Simulation summary

Zn<sub>2</sub>SnO<sub>4</sub> (P<sub>4122</sub>) doped to 3.1×10²¹ cm⁻³ with Ga on the Zn sublattice (12.5% of sites), periodic neutral impurity centers of point group 2, first coordination shell of 6 O, pristine r2SCAN lattice vectors, non-SOC calculation; r²SCAN (remark: not checked against measurements; another form is close in energy, and other methods may prefer it); shift of the conduction band edge on doping (aligned at the host's cores): -0.263 eV; spectral weight kept by the conduction band edge: 98 %; share of the conduction band edge on Ga: 5.2 %
heavily doped GaAs (F-43m) with 1.56% substitution of As by Sn ([Sn] = 3.4×10²⁰ cm⁻³), neutral dopants arranged periodically, fixed undoped r2SCAN cell, without spin-orbit interaction; TASK on r2SCAN geometries (remark: not checked against measurements; its carriers are neither clearly free nor bound); shift of the conduction band edge on doping (aligned at the host's cores): 0.033 eV; spectral weight kept by the conduction band edge: 96 %; share of the conduction band edge on Sn: 0.2 %
cubic BN (F-43m) with Mg on 1.56% of the B sites (1.3×10²¹ cm⁻³), periodic array of neutral dopants, at the undoped r2SCAN lattice, no spin-orbit coupling; r²SCAN (remark: not checked against measurements; its carriers are neither clearly free nor bound); shift of the conduction band edge on doping (aligned at the host's cores): 0.020 eV; spectral weight kept by the conduction band edge: 98 %; share of the conduction band edge on Mg: 1.1 %; spin splitting of the conduction band edge (minority minus majority): 0.005 eV
P63mc 4H-SiC with 1.56% substitution of Si by Be (7.6×10²⁰ cm⁻³), neutral impurity under periodic boundary conditions, hexagonal-layer site surrounded by 4 C, site-symmetry group 3m, cell held at the undoped r2SCAN lattice, without spin-orbit coupling; TASK on r2SCAN geometries (remark: not checked against measurements; another form is close in energy, and other methods may prefer it; its carriers are neither clearly free nor bound); shift of the conduction band edge on doping (aligned at the host's cores): 0.077 eV; spectral weight kept by the conduction band edge: 99 %; share of the conduction band edge on Be: 0.1 %; spin splitting of the conduction band edge (minority minus majority): 0.005 eV
AlP (F-43m) with Ge on 6.25% of the P sites (1.5×10²¹ cm⁻³), periodic array of neutral dopants, at the undoped r2SCAN lattice, no spin-orbit coupling; r²SCAN (remark: not checked against measurements; its carriers are neither clearly free nor bound); shift of the conduction band edge on doping (aligned at the host's cores): 0.075 eV; spectral weight kept by the conduction band edge: 99 %; share of the conduction band edge on Ge: 2.4 %
cubic BN (F-43m) with Zn on 1.56% of the B sites (1.3×10²¹ cm⁻³), periodic array of neutral dopants, at the undoped r2SCAN lattice, no spin-orbit coupling; r²SCAN (remark: not checked against measurements; its carriers are neither clearly free nor bound); shift of the conduction band edge on doping (aligned at the host's cores): 0.057 eV; spectral weight kept by the conduction band edge: 98 %; share of the conduction band edge on Zn: 2.2 %; spin splitting of the conduction band edge (minority minus majority): 0.006 eV
SiGe (F-43m) with Mg on 6.25% of the Si sites (1.5×10²¹ cm⁻³), ordered alloy, periodic array of neutral dopants, at the undoped r2SCAN lattice, no spin-orbit coupling; HSE06 on r2SCAN geometries (remark: not checked against measurements; its carriers are neither clearly free nor bound); shift of the conduction band edge on doping (aligned at the host's cores): 0.115 eV; spectral weight kept by the conduction band edge: 95 %; share of the conduction band edge on Mg: 0.9 %